We ran HSE06 on K6CdF12 [R-3] and found that its calculated bandgap energy is 0.59 eV. We ran HSE06+SOC on electrons as charge carriers in monoclinic bismuth scandate and found that its peak thermoelectric power factor per relaxation time at 600 K for a thermopower magnitude of 100 μV/K or more is 9.0 ×10¹⁰ W/(m K² s) and its peak thermoelectric power factor per relaxation time at 900 K for a thermopower magnitude of 100 μV/K or more is 17 ×10¹⁰ W/(m K² s). We ran r2SCAN on a neutral vacancy on the tantalum sublattice (V_{Ta}) in MoSi2-type TaNi2 (Ta-rich) (remark: ends as Ni on Ta's site beside a vacancy of Ni) and found that its defect formation enthalpy ΔHf is 3.49 eV. When a chromium dopant on a copper site (Cr_{Cu}) in BiCu3S3 (bismuth copper sulfide) [P212121, No. 19] (site 4a at 0.06 0.17 0.6) is calculated with DD-RSH-CAM, the transition level ε(0/+) measured from the VBM is 1.44 eV, the transition level ε(0/+) measured down from the CBM is 0.60 eV, the transition level ε(−/0) measured from the VBM is 1.81 eV and the transition level ε(−/0) measured down from the CBM is 0.24 eV. We ran r2SCAN on NaEuCu2F8 (sodium europium copper fluoride) [I422, No. 97] and found that its rms displacement of F along c at 298 K is 0.123 Å and its 298 K rms displacement ⟨u_⊥c²⟩^(1/2) of fluorine atoms is 0.116 Å. We ran r²SCAN+rVV10 with HSE06 band edges on Pt(100)/1L Bi2Se3 (remark: the sheet didn't stay whole; this method failed a lab check: a barrier's change between two contacts, against spectra) and found that its electron Schottky barrier is -0.575 eV. When FeNiP4 (iron nickel phosphide) [P2/m, No. 10] is calculated with r²SCAN+SOC, the MCA constant is 0.027 MJ/m³ and the magnetocrystalline anisotropy energy is 0.013 meV per magnetic atom. We ran r²SCAN with hybrid band edges on the 4H-SiC/a-Al0.6Nb0.4O1.9 interface (remark: a learned potential made the glass; this method missed its lab check) and found that its valence band offset ΔEv (positive if lower in Al0.6Nb0.4O1.9) is 2.827 eV. We ran r²SCAN shifted to the HSE06 gap on La2CuP2O [C2/m, No. 12] and found that its photon energy at which the direct absorption coefficient reaches 10 μm⁻¹ is 1.68 eV. When Zn(0001) in contact with rock salt-structured NaCl(001) is calculated with r²SCAN+rVV10, the interface spacing is 3.27 Å. We ran r2SCAN on U2N2Te [I4/mmm] and found that its electron occupation of the 6d subshell per uranium atom is 1.9, its occupied U 6d band center relative to the Fermi level is -4.21 eV, its electron occupation of the 5f subshell per uranium atom is 2.8, its occupied U 5f band center relative to the Fermi level is -1.20 eV, its electron occupation of the 2p subshell per nitrogen atom is 3.7 and its occupied N 2p band center relative to the Fermi level is -3.93 eV. When electrons in Y3WB7 [Cmcm] is calculated with r²SCAN+SOC (remark: The undoped crystal's own electrons and holes change the coefficient by 10 μV/K or more up to 10²¹ per cm³ at 300 K, up to 10²¹ at 600 K and up to 10²¹ at 900 K, and the second set's often at heavier doping and lower temperature too. Those values hang on the overlap, and on giving electrons and holes the same relaxation time. r2SCAN can close a real gap. HSE06 gives these bands no gap), the peak thermoelectric power factor per relaxation time at 300 K is 5.6 ×10¹⁰ W/(m K² s). When CuCd2GaS4 [Cm] is calculated with r2SCAN, the Cu root mean square displacement (1D RMSD) at 0 K is 0.058 Å, the Cd root mean square displacement (1D RMSD) at 0 K is 0.046 Å, the Ga root mean square displacement (1D RMSD) at 0 K is 0.045 Å and the S root mean square displacement (1D RMSD) at 0 K is 0.052 Å. When an antimony dopant on a tin site (Sb_{Sn}) in potassium orthostannate [P-1, No. 2] (in the growth that favours it most) is calculated with r²SCAN with HSE06 band edges, the E_form (EF at midgap) is -0.58 eV. We ran r²SCAN+rVV10 on Cs2La10Os2Br17 (cesium lanthanum osmium bromide) [C2/m, No. 12] and found that its magnetic moment per atom is 0.00 μ_B/atom. We ran r2SCAN on BaSn2O3 (barium tin oxide) [C2, No. 5] and found that its Ba root mean square displacement (1D RMSD) at 298 K is 0.118 Å, its Sn root mean square displacement (1D RMSD) at 298 K is 0.114 Å and its O root mean square displacement (1D RMSD) at 298 K is 0.133 Å. We ran r²SCAN+rVV10 with HSE06 band edges on a niobium dopant on a titanium site (Nb_{Ti}) in ilmenite TiSnO3 and found that its zero-phonon line for hole capture in charge state 0 is 1.20 eV and its ΔEb (classical, nonradiative hole capture, q = 0) is 0.04 eV. We ran r²SCAN+SOC on VWPt2 [Cmmm] and found that its m_orb(V) for M ∥ a is 0.020 μB. We ran r²SCAN+rVV10 on AgAu2PS4 [I222] and found that its EFG Vzz (Au) is -43.4 ×10²¹ V/m², its electric field gradient asymmetry η at the gold nucleus is 0.30, its unsigned quadrupole coupling constant (QCC) of Au is 575 MHz and its highest nuclear quadrupole resonance frequency of gold is 292 MHz. When intermetallic GdAu3Al7 [R-3c, No. 167] is calculated with r2SCAN, the unsigned quadrupole coupling constant (QCC) of Au is 81.7 MHz and the highest nuclear quadrupole resonance frequency of gold is 45.7 MHz. We ran r²SCAN+U on Pu2Cl2F3 [C2/m] and found that its energy above hull (E_hull) is 19 meV per atom. When K3IrBr6 [P21/c] is calculated with r²SCAN+rVV10, the EFG Vzz (Ir) is 1.76 ×10²¹ V/m², the electric field gradient asymmetry η at the iridium nucleus is 0.20, the unsigned quadrupole coupling constant (QCC) of Ir is 34.7 MHz and the highest nuclear quadrupole resonance frequency of iridium is 17.5 MHz. We ran HSE06+SOC on Cd4ZnO5 (cadmium zinc oxide) [R3m, No. 160] and found that its intrinsic a-axis conductivity per unit relaxation time (σa/τ) at T = 600 K is 0.00022 ×10¹⁸ per Ω m s, its intrinsic a-axis conductivity per unit relaxation time (σa/τ) at T = 900 K is 0.012 ×10¹⁸ per Ω m s, its intrinsic c-axis conductivity normalised by the relaxation time τ at 600 K is 0.00021 ×10¹⁸ per Ω m s and its intrinsic c-axis conductivity normalised by the relaxation time τ at 900 K is 0.012 ×10¹⁸ per Ω m s. When iridium-193 Mössbauer spectra of CsAg2IrCl8 (cesium silver iridium chloride) [P-1, No. 2] is calculated with r²SCAN+rVV10, the quadrupole splitting ΔEQ of Ir is 1.99 mm/s, the EFG Vzz (Ir) is 12.3 ×10²¹ V/m² and the electric field gradient asymmetry η at the iridium nucleus is 0.56. We ran r2SCAN on CaIrO3 [Cmcm] and found that its Fermi-level DOS including spin-orbit effects is 0.28 per eV per atom. When intermetallic BaAu2Al [P63/mmc, No. 194] is calculated with r2SCAN, the unsigned quadrupole coupling constant (QCC) of Au is 354 MHz and the highest nuclear quadrupole resonance frequency of gold is 177 MHz. When intermetallic Ti5Pd5Pt2 [C2/m, No. 12] is calculated with r2SCAN, the EFG Vzz (Pt) is 7.33 ×10²¹ V/m² and the electric field gradient asymmetry η at the platinum nucleus is 0.90. We ran HSE06 on interstitial platinum (Pt_{i}) in glassy Ti0.3333O0.6667 (remark: this method missed its lab check; a learned potential made the glass; only 2 of 6 sites gave a value) and found that its spread (1σ) across sites of the vertical defect level above Ev for charge +4 to +3 is 0.63 eV. When Ba2InGaS5 (barium indium gallium sulfide) [Cmc21, No. 36] is calculated with r²SCAN+rVV10, the Ba root mean square displacement (1D RMSD) at 298 K is 0.107 Å, the In root mean square displacement (1D RMSD) at 298 K is 0.112 Å, the Ga root mean square displacement (1D RMSD) at 298 K is 0.107 Å and the S root mean square displacement (1D RMSD) at 298 K is 0.112 Å. When electrons as charge carriers in Ru4Al3B2 (ruthenium aluminum boride) [P4/mmm, No. 123] is calculated with r²SCAN+SOC (remark: The undoped crystal's own electrons and holes change the coefficient by 10 μV/K or more up to 10²¹ per cm³ at 300 K, up to 10²¹ at 600 K and up to 10²¹ at 900 K, and the second set's often at heavier doping and lower temperature too. Those values, of which some even have their sign reversed, hang on the overlap, and on giving electrons and holes the same relaxation time. r2SCAN can close a real gap. HSE06 gives these bands no gap), the Seebeck coefficient α for a doping density of 1e+18/cm³ at 600 K is 4 μV K⁻¹, the Seebeck coefficient α for a doping density of 1e+19/cm³ at 600 K is 4 μV K⁻¹ and the Seebeck coefficient α for a doping density of 1e+21/cm³ at 600 K is 6 μV K⁻¹. We ran r2SCAN on intermetallic Sc4IrBi2 [I4/mcm, No. 140] and found that its EFG Vzz (Ir) is -21.0 ×10²¹ V/m² and its electric field gradient asymmetry η at the iridium nucleus is 0.00. When Nb vacancy in Ba2GaNbO6 [Fm-3m] is calculated with HSE06, the transition level ε(2+/3+) measured from the VBM is 1.34 eV and the transition level ε(2+/3+) measured down from the CBM is 3.47 eV.